Calculated properties

The reaction Mo(C6H6)2 → C12H11Mo* + H* (by C-H scission) at a full inhibitor layer of aniline (bound by aniline → C6H6N* + ½ H2; 2.6 per nm²) on clean molybdenum (110) surface (surface cell area 1.54 nm²) was studied in r2SCAN+rVV10 (remark: an unconfirmed saddle; the inhibitors move aside, over an unknown barrier), where its net Bader charge of the reacting Mo atom at the TS equals 0.45 e, its net Bader charge of the reacting C atom at the TS equals -0.29 e and its net Bader charge of the reacting H atom at the TS equals -0.16 e.

aqueous [Cu(C2H4N4)(OH)] (linear, singlet, ligand bound by 1 ring N, protonated at ring N; ligand, in any protonation state: 3-amino-1,2,4-triazole) was studied in B3LYP-D4/C-PCM with 12 explicit outer waters, where its dav(Cu–N_ring) equals 1.885 Å, its d_avg(Cu–OH) equals 1.861 Å, its number of H-bonds donated to outer-shell waters equals 3 and its number of hydrogen bonds donated to the solute by outer-shell water molecules equals 3.

Within PBEsol + Boltzmann transport, Ta (Im-3m) (remark: the mean free path is too short for Boltzmann transport to be reliable) is found to have a phonon-limited electrical resistivity at 295 K of 12.1 μΩ·cm, a phonon-limited electrical resistivity at 373 K of 15.5 μΩ·cm and a phonon-limited electrical resistivity at 673 K of 28.3 μΩ·cm.

Within PBEsol ΔSCF on r2SCAN geometries, an O atom (bonded to 2 Hf at 1.91 to 1.97 Å with an angle of 135°; 4.7 Å into the amorphous HfO2 from the electrode's outer plane) in a stack of amorphous HfO2/amorphous SiO2 stack sandwiched between TiN(001) electrodes with 1.7 additional oxygen atoms/nm² (remark: atoms' shifts narrowly missed their lab check; one small model of the interface; the shift's zero is unsure by a few tenths of an eV) is found to have an O 1s binding energy shift relative to the average in amorphous HfO2 at 3 to 5.5 Å from the metal of -0.45 eV, an O 1s binding energy shift due to initial-state effects, relative to the mean over O atoms in the amorphous HfO2 lying 3 to 5.5 Å from the metal of -0.46 eV and a final-state (relaxation) component of the O 1s chemical shift referenced to the mean peak position in amorphous HfO2 at 3 to 5.5 Å from the metal of 0.01 eV.

an interstitial hydrogen atom at the commensurate interface between tetragonal MoSi2(110) and the Ta-terminated (0001) surface of WC-type TaN (one solute per 0.71 nm² of interface, lattice-matched at 4:9 surface cells with a 0.1° twist, mismatch strain of 2.8% and 2.5% taken up by TaN) was studied in r²SCAN (remark: not checked against measurements; an idealized interface, with no sites tried inside the TaN; the host has moments that may be an artifact; the conductor would break within itself first), where its E_seg^FS, interstitial solute from bulk MoSi2 to the TaN fracture surface (negative = bound) equals -2.77 eV.

Within PBEsol + Boltzmann transport with a constant mean free path, Rh5Ge3 (Pbam) (r2SCAN structure, axes c < a < b) (remark: the same calculation in r2SCAN missed its lab check) is found to have an apparent carrier conc. n_Hall at 295 K (from magnitude of avg. RH) of 5.55 ×10²² cm⁻³ and a Hall-effect mobility at 295 K per nm of carrier mean free path of 0.563 cm2/V·s.

Within PBE0-D3(BJ)/SMD//B3LYP-D4, Si–O scission (cluster: Si(OSiH3)2(CH3)-OSiH3, model for: low-k OSG, etchant: aq. NH2O⁻) (explicit solvation by 3 further H2O, 1 mol dm⁻³ etchant, by an associative mechanism) (remark: this method missed its lab check) is found to have a Gibbs energy of activation at 25 °C taken as the largest increase from the reactants or any preceding minimum of 57.4 kJ mol⁻¹ and a log10 of the reaction rate per bond in 1/s from the Eyring equation at 25 °C with 1 M etchant of 2.7.

the gas-phase reaction GeCl3(NHiPr) → GeHCl3 + HN=CMe2 was studied in transition-state theory on ωB97M(2)//PBE0-D3(BJ) (remark: not checked against measurements), where its decadic logarithm of k∞ in s⁻¹ at a temperature of 200 °C equals -17.3, its decadic logarithm of k∞ in s⁻¹ at a temperature of 300 °C equals -12.0 and its decadic logarithm of k∞ in s⁻¹ at a temperature of 400 °C equals -8.2.

Within ωB97M-V/SMD//B3LYP-D4, TS2 for aqueous Ga–Sb hydrolysis of GaCl2(H2O)-SbH2 (GaSb cluster model) by H2O (3 further explicit waters, in pure water, hydrolysis; at this point: Ga-Sb breaks) is found to have a Wiberg bond order (WBO) of the gallium–antimony bond to the leaving group of 0.44, a central Ga atomic charge (IAO) of 0.92 e and a leaving Sb atom charge (IAO) of 0.53 e.

antipolar orthorhombic (Pbca) HfO2 with Al on 12.5% of the cation sites and compensating vacancies on 3.12% of the O sites (stress-free, one quasi-random Hf28Al4O62 cell) was studied in DFT-LDA (remark: not checked against measurements), where its shortest lattice parameter of the pseudocubic cell equals 4.918 Å, its intermediate pseudocubic lattice constant equals 4.972 Å and its longest pseudocubic lattice constant equals 5.119 Å.

A vacancy on the Hf sublattice (V_Hf) in Hf1 O4 Si1 (I41/amd, #141) (spin magnetic moments of 1 and 0 μB in charge states +1 and 0, respectively) was studied in HSE (remark: the carrier changes its orbital on the way; from an extrapolated curve; such barriers missed their lab check, and real ones can be far lower), where its height of the crossing point above the initial-state minimum in the configuration coordinate diagram, hole capture at q = 0 equals 0.02 eV.

Pt on Si's site in beta-Si3N4 (P63/m) (net spin 0 μB at charge -2 and 1 μB at charge -3) was studied in HISS (remark: the spin is unsure; such barriers missed their lab check, and real ones can be far lower), where its ΔEb for electron capture, q = -2 (classical, from potential energy curves along the configuration coordinate) equals 1.03 eV, its non-radiative electron-capture barrier by Marcus theory, starting from charge state -2 equals 0.24 eV and its Marcus activation energy for hole capture by the defect in charge state -3 equals 1.96 eV.

Within ωB97X-D3(BJ), gaseous GeH(NH2)2 (name: diamidohydridogermanium) is found to have a center-to-ligand Ge-H separation of 1.558 Å, a center-to-ligand Ge-N separation of 1.848 Å, a smallest angle subtended at germanium by its hydrogen and nitrogen neighbours of 106 °, a widest H–Ge–N angle of 109 ° and a θ_N-Ge-N of 104 °.

Ti_ads on Si-terminated C49-TiSi2(010) (most stable termination, unreconstructed) was studied in RPBE (remark: the same calculation in r2SCAN missed its lab check on pure metals' adatoms; its lowest form is Si vacancy plus Ti on Si's site plus 2 × Si adatom; a lower path may exist; this ideal face wouldn't be stable in equilibrium), where its migration energy along [100] equals 0.70 eV, its diffusion activation energy parallel to [100], including the defect formation energy, for the stoichiometric crystal at 300 °C equals 1.48 eV, its transition state energy ETS along [100] with the unreconstructed defect as the energy zero equals 0.22 eV, its migration energy perpendicular to [100] equals 0.76 eV, its effective diffusion barrier across [100], formation energy plus migration barrier, stoichiometric crystal at 300 °C equals 1.54 eV and its diffusion barrier across [100] measured from the lowest-energy metastable state on the pathway equals 0.73 eV.

gaseous GeMe3(tBu)⁺ (doublet, cation of: (tert-butyl)trimethylgermane) was studied in ωB97X-D3(BJ), where its zero-point energy equals 6.299 eV.

Within ωB97M-V/SMD//B3LYP-D4, the third transition state in the aqueous oxidation of the Si-Si bond of SiF3-SiH3 (a cluster model of silicon) by H2O2 (3 further explicit waters, etchant at 1 mol/L, multistep oxidation; at this point: Si-O forms, Si-Si breaks, O-O breaks and H transfer) is found to have a WBI of the Si–Si bond to the leaving group of 0.67, a central Si atomic charge (IAO) of 1.75 e and a leaving Si atom charge (IAO) of 0.30 e.

Within r²SCAN, C incorporated on the Al sublattice (C_Al) in wurtzite AlN (charge +1, atom: Al with 4 N at 1.86 to 2.00 Å, 3.1 Å from the defect) is found to have a ground-state Bader charge of Al of 2.39 e and a change in Al Bader charge relative to the perfect crystal of -0.01 e.

Within r2SCAN ΔSCF on r2SCAN+rVV10 geometries, a C atom (in C13H17Hf; bonded to 3 H and C; one of 2 alike) of the adsorbed product of the step O-H* + Hf(MeCp)2Me(OMe) → O-Hf(MeCp)2Me* + MeOH on α-cristobalite SiO2(101) with 4.9 single silanols per nm² (coverage 0.61 per nm²) (remark: its lab check passed, but had no case like this; the product may have lower forms) is found to have an EB(C 1s) (adsorbate-free surface E_vac = 0, calibrated to one experimental line) of 290.18 eV.

The reaction [C6H5N]H* + Hf(NMe2)4 → [C6H5N]Hf(NMe2)3* + HNMe2 (Hf(NMe2)4 = tetrakis(dimethylamido)hafnium) at a full inhibitor layer of aniline (bound by aniline + OH* → C6H6N* + H2O; 3.9 per nm²), less one molecule per cell, on amorphous Ta2O5 surface with an OH density of 4.7 nm⁻² (lateral cell area 1.27 nm², under 10 Pa of gas) was studied in transition-state theory on HSE06-D3(BJ)//r2SCAN+rVV10 (remark: not checked against measurements; from a constrained structure, not a true saddle; one patch of a glass that a learned potential made; the slab has a lower form; the true top may be higher; with estimated vibrations), where its log10(r_net / s⁻¹) per site at 150 °C, competing reactions neglected equals -7.3, its log10(r_net / s⁻¹) per site at 250 °C, competing reactions neglected equals -7.2 and its log10(r_net / s⁻¹) per site at 350 °C, competing reactions neglected equals -7.1.

Within r2SCAN+rVV10, aniline adsorbed on bare monoclinic HfO2(001) (adsorbed as the whole molecule, 0.95 per square nanometre) (remark: the surface is metastable, as it has a lower form) is found to have an energy of adsorption, negative when adsorption is favorable of -1.66 eV.

Within PBE0-D3(BJ)/SMD//B3LYP-D4, acetic acid-induced Si–O scission in Si(OH)2F-OSi(OH)3 (a cluster mimicking SiO2) in aqueous medium (explicit solvation by 3 further H2O, 1 mol dm⁻³ etchant, by an associative mechanism) (remark: this method missed its lab check; the change with temperature is unreliable) is found to have a log10 of the reaction rate per bond in 1/s from the Eyring equation at 80 °C with 1 M etchant of -0.1.

Within B3LYP-D4/C-PCM with no outer waters, aqueous [Pb(C2H4NO2)(H2O)3]⁺ (roughly square pyramidal, singlet, ligand bound by 1 amine N and 1 carboxyl O; ligand, in any protonation state: glycinate) is found to have an O-H bond distance (most positive H) of 0.971 Å, a ZPE correction of 367.6 kJ mol⁻¹ and a number of atoms directly bonded to the lead atom of 5.

The etch step Cl2(g) → Cl (on 1 O) + Cl (on 1 Sn) (Cl2 breaking its Cl-Cl bond) on clean (110) face of SnO2 in the tetragonal rutile structure (cell area 1.29 nm²) was studied in r2SCAN+rVV10 (remark: not checked against measurements; sensitive to the slab's thickness), where its Ea (from the adsorbed state) equals 0.11 eV, its TS energy relative to isolated reactants equals -0.77 eV and its reverse barrier equals 0.68 eV.

Within GGA-PBEsol, a free-standing 1.2 nm thick (111) film of Co (Fm-3m, #225) (6 atomic layers thick, [1-21] transport direction, T = 300 K) (remark: not checked against measurements) is found to have a ballistic conductance per unit width G/W of 18.8 G₀/nm, a conductance per unit cross-section in the ballistic limit of 1.21 ×10¹⁵ S/m², a Sharvin conductance per unit area relative to the bulk value of 0.723, a σ/σ_bulk (same constant τ) of 0.826 and a majority-spin fraction of the ballistic conductance of 41 %.